r²SCAN gives Pb substituting for Sn in SnS2 (I41/amd) (1 in 8) a ΔE_sub of 1.3 eV.
SevenNet-0 (machine-learned potential) gives IrPd8 (I4/mmm) an elastic stiffness coefficient c44 of 76.37 GPa, a Poisson's ratio (Hill) of 0.374, a polycrystalline P-wave velocity of 4.323 km/s, a transverse wave speed cT in a polycrystalline solid of 1.942 km/s and a Debye temperature ΘD from the average sound velocity of 262.2 K.
EAM (force field) gives Au1 Cu4 Zr1 (F-43m, no. 216) an atomic volume of 14 A^3/atom.
GGA-PBEsol predicts that a (010)-oriented O4 V1 W1 surface (Pbcn, no. 60) (16.6 Å film) (remark: not the ground state) has a magnetization M of 0.3 μ_B/atom.
HSE predicts that a sulfur atom occupying an arsenic lattice site (S_{As}) (next to 1 Al and 3 Ga) in Al2 As1 Ga2 Sb3 (Pm, no. 6) (1 in 4) (remark: doubtful: it includes the strain energy of another functional's geometry) has a ΔE_sub of 0.6 eV.
HSE06+D3(BJ) gives an arsenic atom occupying a sulfur lattice site (As_{S}) in Mo1 Nb1 S1 Se3 (Pmm2, no. 25) (1 in 4) an electronic density of states near the Fermi level (within about 0.4 eV) of 0.338 states/eV per atom.
GGA-PBEsol gives Cu2 Mg1 S2 Se2 Si1 (Fmm2, no. 42) a Hill-averaged shear modulus GH of 26.73 GPa, a Young's modulus (Voigt–Reuss–Hill average) of 71.73 GPa, a Poisson's ratio (Hill) of 0.342, a polycrystalline P-wave velocity of 5.139 km/s, a transverse wave speed cT in a polycrystalline solid of 2.518 km/s and a Debye temperature ΘD from the average sound velocity of 311.4 K.
rMGGAC gives a tungsten atom occupying a zirconium lattice site (W_{Zr}) in t-ZrO2 (1 in 8) a total spin moment ms of the cell of 2 μB and a largest atomic spin magnetic moment of 1.544 μB.
r2SCAN+SOC predicts that a (110)-oriented Ag1 Ca1 Ga1 Mg1 surface (F-43m, no. 216) (9.8 Å film) (remark: doubtful) has an electronic density of states near the Fermi level (within about 0.2 eV) of 0.347 states/eV per atom.
PBE0 gives a neutral As vacancy (site 8 of 8) in Ga7AlAs8 (Cm) (48-atom cell) a calculated widest gap in the density of states around EF of 0.262 eV and a calculated E_LUMO − E_HOMO of 0.000 eV.
r²SCAN gives the (110) surface of InAu2Sb (P4/mmm) (11.2 Å film) a surface formation energy of 0.4 J/m2.
HSE gives Rb substituting for K (7-fold site) in K2HSBr (P21/m) (1 in 12) a calculated widest gap in the density of states around EF of 4.544 eV and a calculated E_LUMO − E_HOMO of 4.544 eV.
OFR2 gives a neutral Sb vacancy in Ni2AuInSb (P3m1) (45-atom cell, from the pure elements) (remark: doubtful: it includes the strain energy of another functional's geometry) a formation energy of 2.3 eV.
r2SCAN+SOC predicts that a neutral silicon vacancy (V_{Si}) (next to 2 Ge and 2 Si) in ordered Si0.5Ge0.5 (R3, no. 146) (32-atom cell, Si-rich) (remark: doubtful: it includes the strain energy of another functional's geometry) has a formation energy of 1.7 eV.
rev-vdW-DF2 predicts that a gallium atom occupying a platinum lattice site (Ga_{Pt}) in Al3 Pt1 Y4 (Pmm2, no. 25) (1 in 4) (remark: doubtful: it includes the strain energy of another functional's geometry) has a ΔE_sub of 1.3 eV.
M06 gives a neutral Sb vacancy (site 3 of 3) in Ga2B4As3Sb3 (P3m1) (36-atom cell) (remark: doubtful) a total spin moment ms of the cell of 0.000 μB and a largest atomic spin magnetic moment of 0.044 μB.
vdW-DF gives layered perovskite Sr2VO4 a magnetization M of 0.1 μ_B/atom.
LAK predicts that a 2D form of I2 La2 Sn1 (P-3m1, no. 164) (1 layer) has an ionisation energy of 4.6 eV.
HSE06+D3(BJ) gives a neutral H interstitial in Mg2Ga2S5 (P-3m1) (36-atom cell) a calculated widest gap in the density of states around EF of 2.538 eV and a calculated E_LUMO − E_HOMO of 0.000 eV.
r²SCAN gives a (110)-oriented I3 In1 Sn1 surface (C2/m, no. 12) (12.9 Å film) a surface formation energy of 0.1 J/m2.
r²SCAN predicts that Ag3 F4 Li1 Pb4 Te4 (I-42m, no. 121) has a heat of formation of -1.2 eV per atom.
HISS gives a (110)-oriented Ir1 Ni1 Sc1 Y1 surface (F-43m, no. 216) (4.6 Å film) a work function of 3.0 eV.
WC predicts that a (001)-oriented Mg1 O4 Ru1 surface (P2_1/c, no. 14) (7.5 Å film) has a work function of 5.6 eV.
HSE predicts that the (100) surface of Ti2Nb5Mo (I4/mmm) (11.4 Å film) has a work function of 4.7 eV.